CuGaZr(110) (space group F$\bar{4}$3m), slab thickness = 6.3 Å by HSE (remark: doubtful: it includes the strain energy of another functional's geometry) => surface formation energy 2.07 J m⁻²
CN$_2$Ti$_2$V(001) (space group I4/mmm), slab thickness = 12.7 Å by SevenNet-0 (machine-learned potential) => surface formation energy 1.21 J m⁻²
Cd$_2$HgS$_3$(11$\bar{2}$0) (space group P3m1), slab thickness = 6.2 Å by PET-OMAD-S (machine-learned potential) => surface formation energy 0.39 J m⁻²
As$_4$BeGe$_2$Zn(100) (space group I$\bar{4}$), slab thickness = 13.8 Å by SOGGA (remark: doubtful: it includes the strain energy of another functional's geometry) => surface formation energy 1.02 J m⁻²
gadolinium scandium oxide(001) (space group P2$_1$/m), slab thickness = 12.0 Å by MACE-MPA-0 (machine-learned potential) => surface formation energy 0.77 J m⁻²
AuAg2S2 (space group I4/mmm), (101) surface, 3.6 Å film by SCAN+rVV10 (remark: doubtful: it includes the strain energy of another functional's geometry) => surface formation energy 0.53 J m⁻²
Co$_7$Ge$_3$(100) (space group C2/m), slab thickness = 12.0 Å by HSE (remark: doubtful: it includes the strain energy of another functional's geometry) => surface formation energy 1.00 J m⁻²
Cd$_3$Hg$_2$Se$_2$Te$_3$(010) (space group Cm), slab thickness = 9.0 Å by Stillinger-Weber (force field) => surface formation energy 0.56 J m⁻²
Sc2CoIn (space group P4/mmm), (110) surface, 6.7 Å film by r²SCAN => surface formation energy 1.44 J m⁻²
CoCu$_2$Ni(11$\bar{2}$0) (space group P3m1), slab thickness = 5.0 Å by HSE (remark: doubtful: it includes the strain energy of another functional's geometry) => surface formation energy 1.58 J m⁻²
CaCs$_2$F$_4$(001) (space group I4/mmm), slab thickness = 7.4 Å by vdW-DF3-opt2 => surface formation energy 0.23 J m⁻²
Mg2Cd3S3Se2 (space group R3m), (11-20) surface, 6.2 Å film by PET-MAD-S 1.6+D3(BJ) (machine-learned potential) => surface formation energy 0.63 J m⁻²